First-principles data

| Crystal | Space group | Case | Method | Remark | Result |
|---|---|---|---|---|---|
| 4H-silicon carbide | - | As–S complex (As_Si–S_C), 4H polytype, charge +1, on the Si site with 4 C at 1.89 to 1.90 Å and the C site with 4 Si at 1.88 to 1.90 Å, atom: As with 3 C at 1.92 Å, 3 Si at 2.51 to 2.52 Å and 1 S at 2.67 Å, part of the defect | PBEsol ΔSCF on r²SCAN geometries | such values missed their lab check | As 3d core-level binding energy shift relative to substitutional As on the Si site in charge state +1 -1.41 eV |
| Al2O3 on the As-terminated In0.5Ga0.5As(001) surface | - | As atom (bonded to 1 H at 1.51 Å, 1 Al at 2.45 Å, 1 Ga at 2.53 Å and 1 In at 2.66 Å; bonded to the added H; 1.4 Å into the In0.5Ga0.5As from the interface) at a regular As-As bond with added 2 H (charge +2; 1.1 Å into the In0.5Ga0.5As from the interface) in a stack | r²SCAN ΔSCF on HSE06 geometries | atoms' shifts narrowly missed their lab check; one small model of the interface; the alloy is an ordered stand-in; atoms move off their sites | As 3d binding energy shift with respect to the same atom without the defect 0.81 eV |
| ZB gallium arsenide | - | Mg–Si complex (Mg_Ga–Si_Ga), charge 0, atom: As with 1 Si at 2.35 Å, 2 Ga at 2.46 Å and 1 Mg at 2.57 Å, 2.4 Å from the defect | HSE06 ΔSCF on r²SCAN geometries | such values missed their lab check; one k-point can split like atoms by about 0.3 eV | ΔEB(As 3d) relative to the perfect crystal -0.02 eV |
| Al2O3 on the As-terminated GaAs(001) surface | - | As atom (bonded to 2 Ga at 2.52 to 2.57 Å and 1 As at 2.53 Å; 0.0 Å from the defect's centre; 0.7 Å into the GaAs from the interface) at an As dangling bond (backed by two Ga and one As) (charge -1; 0.7 Å into the GaAs from the interface) in a stack | r²SCAN ΔSCF on HSE06 geometries | atoms' shifts narrowly missed their lab check; one small model of the interface | As 3d core-level shift (CLS) from the mean binding energy inside the GaAs in the absence of the defect -0.05 eV |
| CuAu-I ordered In0.5Ga0.5As | P-4m2 | Hg on the Ga site, In and Ga in alternate (001) planes (the real alloy is mostly random), charge -1, atom: As with 1 Ga at 2.42 Å, 2 In at 2.59 Å and 1 Hg at 2.63 Å, 2.6 Å from the defect | PBEsol ΔSCF on r²SCAN geometries | such values missed their lab check; one k-point can split like atoms by about 0.3 eV | ΔEB(As 3d) relative to the perfect crystal -0.45 eV |